crystal; space group; case; functional; remark; result
InGaZnO4; P2/m; Zn–Zn defect pair (Zn_Ga–Zn_Ga), Ga and Zn ordered in rows, charge 0, spin 1, about C2h symmetry, nucleus: Zn with 5 O at 1.96 to 2.20 Å, 2.04 Å from the atom with the most spin, mean of 4 alike; DD-PBE0 on HSE06 geometries; -; "quadrupole coupling eQVzz/h of ⁶⁷Zn 15.0 MHz; net spin on the atom (in its Voronoi cell) -0.001 electrons"
substitutional Au on the Mo site in freestanding 2H-MoS2 monolayer; -; -; HSE06 hybrid DFT; -; "most stable charge with Fermi level in mid gap 0.00 e; highest stable charge 1 e; lowest stable charge -1 e"
initially clean amorphous Al2O3 after adsorption of 14.4 HCl/nm²; -; A = 1.11 nm² per surface cell; rev-vdW-DF2//r2SCAN+rVV10; "a rebuilt layer, which a real surface needn't reach; one patch of a glass that a learned potential made"; shift of the vacuum level from the unmodified surface (against the potential deep in the slab) 0.35 eV
Ta3O8; Pmma; -; r2SCAN+rVV10//rev-vdW-DF2; "not checked against measurements; open d shells are described poorly without a U"; harmonic enthalpy of formation at 298 K (from solid Ta and O2 gas at 1 bar) -2.878 eV/atom
AlH2F* on Al-terminated Al3Ti(110); -; -; rev-vdW-DF2; this method missed its lab check; "adsorption energy (negative if bound) -1.83 eV; formation energy (against Al(s), HF(g) and H2(g)) -2.27 eV"
the reaction Ru(acac)3(g) + 9 NH3(g) → Ru(s) + 9 HCN(g) + 6 CO(g) + 39/2 H2(g); -; acac: acetylacetonate; ωB97M(2) with measured sublimation enthalpies; the same calculation in ωB97M-V missed its lab check; reaction enthalpy at 298 K 21.46 eV
hydroxylated m-HfO2(-111) (2.3 terminal OH and 2.3 μ-OH per nm²); -; "band of the skeletal bend at Hf bonded to seven O (mixed with the symmetric Hf-O stretch of OH bonded to two Hf; skeletal bend at Hf bonded to two Cl and four O; 2 modes per cell) at the reacting site after the step O-HfCl3* + H2O → O-HfCl2(OH)* + HCl (earlier: HfCl4 binds at O-H and loses Cl as HCl), A_cell = 1.3 nm²"; r2SCAN+rVV10; "not checked against measurements; the product may have lower forms; less sure, as it couples to atoms that were held"; infrared intensity (per cell, field normal to the surface) 15 km/mol
OH on chlorinated rutile TiO2(110) (2.6 terminal Cl and 2.6 bridging Cl per nm²); -; molecular adsorbate, areal density 0.87 nm⁻²; r2SCAN+rVV10; "not checked against measurements; depends on the slab's thickness; a bond of the surface opens"; adsorption energy (negative if bound) -2.39 eV
NbAs; I41md; freestanding [110]-oriented nanowire, 0.61 nm in diameter,, 8 atoms per unit cell, composition Nb4As4, T = 300 K, transport along the wire axis; PBEsol + non-self-consistent spin-orbit coupling on rescaled r2SCAN geometries; "not checked against measurements; partly reconstructed from the ideal cut"; "ballistic conductance (Fermi level shifted by -0.2 eV) 3.06 G₀; ballistic conductance (Fermi level shifted by -0.1 eV) 3.00 G₀; ballistic conductance (Fermi level shifted by +0.1 eV) 3.00 G₀; ballistic conductance (Fermi level shifted by +0.2 eV) 3.00 G₀"
fluorine-covered α-cristobalite SiO2(101) at 4.9 F atoms/nm²; -; "etch step (*O)SiF3 + FNO(g) → *ONO + SiF4(g) (FNO breaking the last Si-O back bond; once the site has reacted with 2 HF), 1.63 nm² slab model"; r2SCAN+rVV10; -; "highest occupied level of the slab (before the step, relative to vacuum) -9.17 eV; lowest unoccupied level of the slab (before the step, relative to vacuum) -2.26 eV; highest occupied level of the slab (after the step, with any gaseous product gone, relative to vacuum) -8.68 eV; lowest unoccupied level of the slab (after the step, with any gaseous product gone, relative to vacuum) -5.28 eV"
clean Cu(111) surface; -; "reaction Hf(NMe2)4 → C8H23HfN4* + H* (by C-H scission; Hf(NMe2)4 = tetrakis(dimethylamido)hafnium) at a full inhibitor layer of 1,2,4-triazole (bound by triazole → C2H2N3* + ½ H2; 5.4 per nm²), less one molecule per cell,, slab cell with a surface area of 1.48 nm²"; r2SCAN+rVV10; the inhibitors move aside, over an unknown barrier; "Bader charge of the reacting Cu atom at the transition state 0.05 e; Bader charge of the reacting C atom at the transition state 0.56 e; Bader charge of the reacting H atom at the transition state -0.15 e"
solid phase of Mn(CO)5I; -; molecular crystal, space group Cmcm, 2 formula units per primitive cell; rev-vdW-DF2; -; "density 2.498 g/cm³; shortest lattice constant 7.483 Å; middle lattice constant 10.603 Å; longest lattice constant 10.789 Å; lowest optical phonon wavenumber at Γ 15 cm-1"
Rh; Fm-3m; Zr on Rh's site at the coherent twin boundary on (111); r2SCAN meta-GGA; not checked against measurements; "segregation energy (on the site nearest the fault plane, negative if bound) -0.048 eV; segregation energy (on the lowest site near the fault, negative if bound) -0.146 eV"
the reaction Ir(MeCp)(cod)* → Ir(cyclo[CCH2CH2CHCHCH2CH2CH])(MeCp)* + H* on Ir(111); -; cod: 1,5-cyclooctadiene; harmonic transition-state theory on RPBE//rev-vdW-DF2; "no saddle was found on the path; the reactant is unbound in this method, so this means little"; "log10 of the forward rate constant in s⁻¹ (200 °C) -3.4; log10 of the forward rate constant in s⁻¹ (300 °C) -0.6; log10 of the forward rate constant in s⁻¹ (400 °C) 1.3"
adsorbate-free (111) surface of CoSi2 with Si/Co/Si as its top three atomic layers; -; "surface Co atom (bonded to 7 Si, and to N of the adsorbate; 0.6 Å below the adsorbate-free surface's top heavy atom) beside intact adsorbed N2O, coverage = 0.91/nm2"; r2SCAN on r2SCAN+rVV10 geometries; at best metastable, as a reacted form is lower; "Bader charge of Co (ground state) -0.82 e; Bader charge of Co (with the core hole, counting its charge) -0.60 e"
TaSe3; P21/m; at the r2SCAN equilibrium geometry, lattice constants ordered b < a < c; LAK; "without dispersion, so weakly bound layers or chains may lie too far apart; its Fermi surface is small, so slight doping could change this greatly"; product ρλ of resistivity and mean free path (constant mean free path, from the conductivity's mean over directions) 253 ×10⁻¹⁶ Ω m²